Simulation summary

crystal  space group  case  theory  remark  result
Ti5Se4  I4/m  Mg substituting for Ti (12-fold site), 1 in 15  DFT-PBEsol  -  substitution energy 1.41 eV
tetragonal Rh₂WMg  P4/mmm  (110) face, 4.0 Å thick film  r2SCAN+SOC  -  surface energy 2.32 J/m²
cubic americium phosphide (AmP)  Fm3̄m  (110) face, 11.9 Å thick film  HSEsol  doubtful: it includes the strain energy of another functional's geometry  surface energy 0.83 J/m²
Sc3Pt2  -  (10-10) film, about 12 Å thick, with Pd for the outermost Pt  DFT-PBEsol  -  work function 3.75 eV
HgZn2SSe2  Cm  neutral Zn-on-Hg antisite, 36-atom cell, from the pure elements  DFT-PBEsol  -  defect formation energy -0.97 eV
IrPd3As8  R-3  -  DFT (r2SCAN)  -  computed band gap 0.00 eV
monoclinic Ti₂Hf₃Se₁₀  C2/m  -  HISS  -  computed band gap 0.89 eV
monoclinic Ga₈SeS₇  Cm  -  rev-vdW-DF2  -  hole mass (harmonic mean over directions) 0.362 m_e; energy of mixing from GaSe and GaS in the P-6m2 structure 3.775 meV/atom